When cubic SnTiSr₂O₆ [Fm-3m] is calculated with DFT-r2SCAN (remark: doubtful), the effective mass of electrons is 3.28 m0. When orthorhombic VNbO₅ [Pmn2₁] (-3% [010] uniaxial strain, lateral dimensions fixed) is calculated with DFT-r2SCAN, the tension-positive uniaxial stress is -6.152 GPa. We ran GFN1-xTB (tight binding) on orthorhombic MoW₃Se₈ [Pmm2] and found that its atomic volume is 19.0 A^3/atom. When trigonal Cd₄SSe₂Te [P3m1] (+2% biaxial strain parallel to (0001)) is calculated with Stillinger-Weber (force field), the atomic volume is 29.2 A^3/atom. We ran DFT-PBEsol on trigonal CdZn₂Mg₃S₃Se₃ [P31m] (+2.4% [0001] uniaxial strain) (remark: without LO-TO splitting) and found that its top zone-centre optical mode is 337 cm^-1. In experiments on BN (cubic, F-43m), the Poisson's ratio is 0.12. When hexagonal BN [P-6m2] (initial space group P-6m2) is calculated with DFT (LDA), the stiffness matrix element C33 is 30.07 GPa, the stiffness matrix element C44 is 5.81 GPa and the ν (Hill average) is 0.218. We ran DFT-PBEsol on Zn2SnGeN4 [Pc] and found that its directionally averaged hole effective mass (harmonic mean) is 0.303 m0, its polycrystalline shear modulus in the Voigt-Reuss-Hill approximation is 79.37 GPa, its Hill Young's modulus EH is 204.5 GPa, its ν (Hill average) is 0.288 and its longitudinal wave speed cL in a polycrystal is 6.477 km s⁻¹. We ran PBE+D3(BJ) on Mg2AsBr [R3m] and found that its length of lattice vector a is 4.365 Å, its lattice parameter c is 20.30 Å, its density ρ is 3.027 g/cm^3 and its mean NN distance is 2.552 Å. When hexagonal InSe [P6₃/mmc] (input structure: wurtzite (B4)) is calculated with PBE+D3, the DOS within ~0.2 eV of EF is 0.516 states/eV per atom, the mean Fermi velocity ⟨vF⟩ is 5.963 10⁵ m/s, the stiffness matrix element C11 is 35.14 GPa, the stiffness matrix element C12 is 50.50 GPa, the stiffness matrix element C13 is 23.11 GPa and the stiffness matrix element C33 is 96.02 GPa. In the lab, unstrained MgCO3 (R-3c) shows a density of 3.01 g/cm³. In the lab, unstrained MgCO3 (magnesite, R-3c) shows a = 4.637, c = 15.023 Å (single crystal, hydrothermal synthetic crystal). When calcite-type MgCO₃ (+2% biaxial strain parallel to (0001)) is calculated with DFT-PBE, the length of lattice vector a is 4.779 Å, the lattice parameter c is 14.96 Å, the density ρ is 2.839 g/cm^3, the mean NN distance is 1.472 Å, the distance from carbon to the closest atom in its first coordination shell is 1.301 Å and the longest C bond length in the first coordination shell is 1.301 Å. When Zn3InAlO6 [R3m] is calculated with DFT-PBEsol, the length of lattice vector a is 3.253 Å, the lattice parameter c is 41.37 Å, the density ρ is 5.700 g/cm^3, the mean NN distance is 1.953 Å, the distance from zinc to the closest atom in its first coordination shell is 1.955 Å and the longest Zn bond length in the first coordination shell is 1.987 Å. When orthorhombic PbNiRbF₇ [Cmcm] is calculated with DFT-r2SCAN, the highest spin magnetic moment among all atomic sites is 1.760 μB. We ran DFT-PBE on cubic Te [Pm-3m] (+0.75% biaxial strain parallel to (110)) and found that its DOS within ~0.2 eV of EF is 0.596 states/eV per atom, its E_strain is 0.924 meV atom⁻¹ and its mean in-plane normal stress in the tension-positive convention is 0.462 GPa. When rhombohedral GaIn₂ScO₆ [R3] (+2.4% biaxial strain parallel to (0001)) is calculated with DFT-PBEsol, the theoretical band gap is 1.92 eV. We ran rSCAN on orthorhombic GaInS₂ [Pmn2₁] (lattice parameters set to InGaSe₂ values) and found that its theoretical minimum direct band gap is 1.875 eV. When monoclinic ZnEu₂O₃ [C2/c] is calculated with PBE+U, the net magnetization is 2.33 μ_B/atom.